Computed values

## HfMo2N3 (No. 182)
PBEsol results
remark: without LO-TO splitting
highest optical phonon frequency at Γ: 591 cm⁻¹

## VGa3 (No. 139)
PBEsol results
Debye temperature from elastic constants: 468.4 K

## (1 0 0) K2MnI5 surface (No. 107), 8.3 Å film
HSE06 results
ionization potential: 6.57 eV

## CaLaCo4P4 (No. 123), neutral calcium vacancy (V_Ca), 40-atom cell, from the pure elements
r²SCAN+rVV10 results
remark: doubtful: it includes the strain energy of another functional's geometry
E_form: 3.59 eV

## SrRh6GeAs3 (No. 187)
PBEsol results
D(E) averaged from about 0.4 eV below to about 0.4 eV above E_F: 0.458 states/eV per atom

## (0 1 0) Mg5CdS6 surface (No. 12), 16.6 Å film
PBEsol results
electron affinity (EA): 3.50 eV

## Y6GeTe3Se2 (C2/m), (010) surface, 18.6 Å film
WC results
WF: 2.57 eV

## LaZnNiGe2 (No. 119)
r²SCAN+rVV10 results
D(E) averaged from about 0.4 eV below to about 0.4 eV above E_F: 0.307 states/eV per atom